First-principles data

[optB88-vdW//rev-vdW-DF2] H(ads) as an atomic adsorbate on Si-terminated Mo5Si3(110) (remark: the same calculation in rev-vdW-DF2 missed its lab check): ΔE_form, H2(g) reference = -0.52 eV
[r2SCAN on HSE06 geometries] hexagonal La2O3 [P-3m1], vacancy of O next to interstitial H, charge -2, spin 3/2, on the O site with 4 La at a mean 2.39 Å, about C3v symmetry, nucleus: H with 4 La at 2.33 to 2.44 Å, part of the defect, 3.63 Å from the atom with the most spin (remark: the ground state is unsure): ¹H isotropic hyperfine coupling constant = -4.56 MHz, T(¹H) (A∥ = A_iso + 2T) = 1.81 MHz, net unpaired spin inside the atomic Voronoi polyhedron = 0.306 electrons
[HSE06 ΔSCF on r2SCAN geometries] amorphous oxide of Ga and Zn in the atomic ratio 2:1, O atom (of a hydroxyl; neighbours Ga at 1.92 Å (which has 4 O), Zn at 2.01 Å (4 O), Zn at 2.18 Å (4 O); H at 0.985 Å; 0.98 Å from the defect) at interstitial H (charge +1; as a hydroxyl; nearest metals Ga at 2.4 Å, Zn at 2.5 Å, Ga at 2.7 Å, Ga at 2.8 Å and Zn at 2.8 Å) (remark: a learned potential made the glass; without the cell's charged background, about 0.2 eV higher per unit of positive charge): ΔBE(O 1s) relative to the O mean in the defect-free film = 1.80 eV
[scalar-relativistic r2SCAN] Si + Mn system (two neutral atoms in free space), lowest-energy electronic solution found, interaction potential in units of the bare nucleus–nucleus Coulomb energy (remark: not checked against measurements): screening function Φ(R = 0.15 Å) = 0.352, screening function Φ(R = 0.2 Å) = 0.269, screening function Φ(R = 0.25 Å) = 0.215, screening function Φ(R = 0.3 Å) = 0.171, screening function Φ(R = 0.35 Å) = 0.135, screening function Φ(R = 0.4 Å) = 0.107
[r²SCAN] an extra Cu atom in organosilicate glass (SiCOH) with one methyl group to three Si, charge +2, mean over cells' lowest sites (remark: the glass is a bond-switching model): net atomic charge of Cu from Bader analysis = 1.26 e, net magnetic moment (spin) = 1 μ_B
[r2SCAN+rVV10] Ga-substituted Pbca Hf0.5Zr0.5O2 (antipolar orthorhombic), Ga/(all cations) = 6.25%, compensating O vacancy site fraction = 1.56%, 0 GPa, Hf15Zr15Ga2O63 quasirandom supercell, single configuration: effective CN of O = 3.4, mean bond length around O = 2.125 Å
[r2SCAN+rVV10] wz-ZnO with a cation-site Mg concentration of 50%, (0001) film, +3% biaxial strain, Zn24Mg24O48 SQS cell, homogeneous polarization switching via the h-BN-like structure: switched charge density along c divided by two (P_s) = 62.7 μC cm⁻², mean anion–cation relative displacement = 0.889 Å, path-averaged Z* per anion = -2.09 e
[ωB97M-V/SMD//B3LYP-D4] HF2⁻-mediated Ga–As bond scission in the GaAs model cluster Ga(OH)2(H2O)-AsH2 in water, with 3 extra explicit water molecules and 1 M etchant, route where the new group first attaches to the metal (remark: this method missed its lab check; includes the metal's uptake of water; the metal may hold too few waters): electronic energy of the entrance-channel complex relative to the separated-reactant asymptote = -79.9 kJ mol⁻¹, relative electronic energy of TS1 (Ga–F bond forming, separated reactants = 0) = -43.3 kJ mol⁻¹, electronic energy of the 1st intermediate (target bond intact, non-water ligand added to the metal) minus the sum of the electronic energies of the isolated reactants = -97.7 kJ mol⁻¹, electronic energy of the second saddle point (H transfer) relative to the separated-reactant asymptote = -16.5 kJ mol⁻¹, ΔE_elec (separated reactants → Int2, bond intact, new metal-bound group other than H2O) = -41.6 kJ mol⁻¹, E_el(product complex) − E_el(separated reactants) = -90.0 kJ mol⁻¹